Calculated properties

PdAlSn (F-43m); rev-vdW-DF2; lowest zone-center optical phonon frequency (negative if imaginary) 167.3 1/cm
AgCuCdSiSe4 (I-4); HSE06 hybrid DFT; lowest zone-center optical phonon frequency (negative if imaginary) 40.12 1/cm
MoRu2Ni (P-6m2); HSEsol; lowest zone-center optical phonon frequency (negative if imaginary) 112.4 1/cm
Sc2In2S (R-3m), -1.5% uniaxial strain along [11-20], other dimensions held; r2SCAN meta-GGA; lowest zone-center optical phonon frequency (negative if imaginary) 51.22 1/cm
IrAgCu3 (Cm), ε_biax = +2.4% in the (001) plane; DFT (PBEsol); lowest zone-center optical phonon frequency (negative if imaginary) 54.19 1/cm
ZrTiNi2Ge4 (P4mm), at 5 GPa; r2SCAN meta-GGA; lowest zone-center optical phonon frequency (negative if imaginary) 102.7 1/cm
Zr2C (P-3m1); SevenNet-l3i5 (machine-learned potential); lowest zone-center optical phonon frequency (negative if imaginary) 151.7 1/cm
WVMo2S8 (P-6m2), lattice parameters set to WHfMo2S8 values; rVV10; lowest zone-center optical phonon frequency (negative if imaginary) 16.50 1/cm